Simulation summary

## clean TiN(100), reaction Ru(EtCp)(NC4H4) → C11H12NRu* + H* (by C-H scission, on the surface's metal atoms; Ru(EtCp)(NC4H4) = (ethylcyclopentadienyl)(pyrrolyl)ruthenium) at a full inhibitor layer of bis(dimethylamino)dimethylsilane (bound by SiMe2(NMe2)2 → SiC4H12N* + C2H6N*; 1.1 per nm²), less one molecule per cell,, supercell area 1.78 nm², p_gas = 10 Pa
transition-state theory on rev-vdW-DF2//r2SCAN+rVV10 results
remark: not checked against measurements; with estimated vibrations
Arrhenius activation energy E_a with the adsorbed state as initial state, T = 250 °C: 1.82 eV
log10 of the first-order rate constant for reaction of the adsorbed species, in s⁻¹, at 250 °C: -4.5
log10 of the reaction probability at 250 °C: -0.1

## amorphous HfO2 surface bearing 6.7 OH groups per nm², reaction O-H* + Mo(NtBu)2(NMe2)2 → O-Mo(NtBu)2(NMe2)* + HNMe2 (Mo(NtBu)2(NMe2)2 = bis(tert-butylimido)bis(dimethylamido)molybdenum), A = 2.39 nm² per cell
optB88-vdW//r2SCAN+rVV10 results
remark: not checked against measurements; one patch of a glass that a learned potential made
energy change of reaction from isolated reactants to adsorbed products: -2.38 eV
reaction energy from the separated reactants to the separated products: -1.40 eV
reaction energy for desorption of the gaseous product: 0.98 eV